Computed values

ZrInAl2 (P4/mmm)
functional: LDA
minimum optical phonon frequency ω_min at the Γ point (imaginary modes negative): 126.1 cm^-1